DFT results

Q: What does hybrid DFT (HSE06) give for substitutional Cl on the N site in h-BN (P6_3/mmc, no. 194)?
A: The shortest Cl–B separation, defect charge -2 is 1.85 Å and the Δr(Cl) from the lattice site, q = -2 is 1.97 Å.

Task: estimate the DD-RSH-CAM result for interstitial Cl in Al7BN8 (Cm) (an ordered alloy).
Answer: shortest Cl–B separation, defect charge -1 1.78 Å

Task: estimate the DD-RSH-CAM result for Cl on As's site in cubic BAs (F-43m).
Answer: shortest Cl–B separation, defect charge +2 2.20 Å, Δr(Cl) from the lattice site, q = +2 0.08 Å, shortest Cl–B separation, defect charge 0 1.97 Å and Δr(Cl) from the lattice site, q = 0 0.33 Å